Q: What does r2SCAN+rVV10 give for CdMgTe2 (#31)?
A: The average volume per atom is 34.0 Å³ per atom.

Task: estimate the r²SCAN result for an isolated Ir solute atom in HfScN2 (#166).
Answer: solution energy of Ir 3.65 eV, E_sol(Ir) at the solubility limit 3.98 eV and relaxation volume of the Ir solute 16.9 Å³